Simulation summary

We ran HSE06@PBE on GeN$_8$Si$_4$Sn in Pm, #6 (-1.5% uniaxial strain along [001]) and found that its calculated E$_g$^dir is 4.288 eV.